Computed values

Within r2SCAN, ordered K0.5Li0.5TaO3 (Cmmm, no. 65) is found to have a volume of 12.4 Å³/atom.

Within PBE, cubic Mn3Ga (Fm-3m, no. 225) (remark: not the ground state) is found to have a density of states within about 0.2 eV of the Fermi level of 1.219 states/eV per atom, a mean Fermi velocity of 1.496 10⁵ m/s, a spin polarisation near the Fermi level of 7.84 % and a largest spin moment on one atom of 1.175 μB. When Mn3Ga (D0_22, I4/mmm) is measured, the ordered moment is 3.29 μB (for Mn, 2b site, total magnitude, tilted 21 deg from c-axis, neutron diffraction).

Pd12Sn3Sb (Pmm2, no. 25) was studied in PBEsol, where its density of states within about 0.4 eV of the Fermi level equals 0.436 states/eV per atom.

Within PBEsol, Ga2AlSb3 (P3m1, no. 156) is found to have a bulk modulus of 53 GPa.

Ba2NbZrO6 (P4/mmm, no. 123) was studied in SCAN, where its theoretical band gap equals 0.00 eV.

NaLaHf2O6 (Amm2) was studied in PBE, where its mean electron mass equals 1.00 m_e.

Within rev-vdW-DF2, LaLuAl2O6 (P-3m1) (at 12 GPa) is found to have a theoretical smallest direct gap of 3.992 eV.

Within PBEsol, PdSe (P42/m) is found to have a lattice constant a of 6.715 Å, a lattice constant c of 6.916 Å, a density of 7.898 g/cm³, a mean distance to the nearest neighbour of 2.433 Å, a shortest distance from Se to its first shell of neighbours of 2.429 Å and a longest distance from Se to its first shell of neighbours of 2.454 Å. In experiments on PdSe (P42/m), a = 6.73, c = 6.91 Å (B34) and the density is 7.8 g/cm³.

Cd5ZnS3Se3 (P3m1) (+1% biaxial strain in the (0001) plane) was studied in r2SCAN, where its strain normal to the (0001) plane equals -0.867 %.

Within LDA, In2Cu (Fm-3m, no. 225) (under uniaxial strain of +1.6% in the [001] direction, other dimensions fixed) (remark: without LO-TO splitting) is found to have a top optical phonon of 160 cm-1.

lithium disilicate (Li2Si2O5) (Ccc2, no. 37) (biaxial ε∥ = +1%, (001) plane) was studied in PBEsol, where its energy relative to the unstrained cell equals 1.052 meV/atom and its mean in-plane stress, positive in tension equals 1.804 GPa.

Within HSE06, bismuth telluride (Bi2Te3) (R-3m, no. 166) is found to have a theoretical band gap of 0.58 eV. Experimentally, it has a band gap of 0.15 eV (tellurobismuthite).